Calculations on Cd2HgZnS4 in P1 with Stillinger-Weber (force field) yield a B0 of 66 GPa.

With PBEsol, we obtain for LaRuOsSi2 in I-4m2 a B0 of 143 GPa.

With PBEsol, we obtain for BaZnBiH in P3m1 (on the lattice of SrZnBiH) a B0 of 59 GPa.

With PET-OMAD-S (machine-learned potential), we obtain for Pb4Sn2S3Se3 in Cm a B0 of 46 GPa.

With GFN1-xTB (tight binding), we obtain for ordered AlP0.2As0.8 in Imm2 a B0 of 68 GPa.

Calculations on CaLuSi2 in Amm2 with PET-OMat-S (machine-learned potential) yield a B0 of 73 GPa.

With MACE-MPA-0 (machine-learned potential), we obtain for RbKS5 in Cm a B0 of 9 GPa.

Calculations on BaNbSb2 in R-3m with PBEsol yield a B0 of 62 GPa.

With MACE-MPA-0 (machine-learned potential), we obtain for MnAu2Ga in Pmmm (remark: doubtful: it relaxed to a cell whose proportions differ from the given one's by over 8%) a B0 of 97 GPa.

With HSEsol, we obtain for Ni3Zn3Ga2 in Pmmm a B0 of 149 GPa.

Calculations on SrGeS2 in P4/mmm with PET-OMat-S (machine-learned potential) yield a B0 of 54 GPa.

Calculations on CdHgZn4Se6 in P3m1 with Stillinger-Weber (force field) yield a B0 of 62 GPa.